Simulation summary

AgYZn4 in P6/mmm by MS2 -> theoretical band gap Eg 0.0 eV
rhombohedral Ga4InP3Sb2 in No. 160, +3% biaxial strain parallel to (0001), zero out-of-plane strain by r²SCAN -> strain energy per atom 20.76 meV atom⁻¹, average in-plane normal stress (+ tensile, − compressive) 4.183 GPa
triclinic WScMg2SO5 in No. 1 by SCAN+rVV10 -> mean density of states in a window of roughly ±0.4 eV centred on EF 0.358 states/eV per atom
orthorhombic Ga2InCo6Cr3 in No. 71 by r²SCAN -> volumetric mass density 8.835 g cm⁻³, average nearest-neighbor distance 2.443 Å, lattice constant a 4.064 Å, cell parameter along the b axis 5.791 Å, unit cell dimension c 12.20 Å, average distance from In to its 8 nearest neighbors 2.561 Å
monoclinic Ga2Cu2STe3 in No. 5, [100]–[010] shear strain: +5.4% by PET-OMat-S+D3(BJ) (machine-learned potential) -> strain energy per atom 8.226 meV atom⁻¹, shear stress 2.007 GPa
tetragonal Ga3AuBa in No. 107 by HSE06 -> bulk elastic modulus 59 GPa
hexagonal PbFe in No. 191 by GGA-PBEsol -> lowest zone-center optical phonon frequency (negative if imaginary) 55.12 1/cm
monoclinic BAl2N3 in No. 9, (100) in-plane biaxial strain of -2% by HSE06 -> theoretical minimum direct energy gap 4.616 eV